At the r2SCAN+rVV10 level, AlC2O3 in C2/m, No. 12 shows a position of the strongest infrared absorption line of 1530 cm^-1, an IIR of the most intense line of 1503 km/mol per formula unit, a total integrated infrared absorption intensity per unit volume of 72.73 km/mol per Å³, a relative contribution of the strongest band to the total infrared intensity of 32 % and a maximum zone-center phonon frequency without the nonanalytic correction of 1833 cm^-1. According to r²SCAN, cubic perovskite CsCdF3 has a position of the strongest infrared absorption line of 149 cm^-1, an IIR of the most intense line of 510 km/mol per formula unit, a total integrated infrared absorption intensity per unit volume of 10.86 km/mol per Å³, a relative contribution of the strongest band to the total infrared intensity of 52 % and a maximum zone-center phonon frequency without the nonanalytic correction of 374 cm^-1.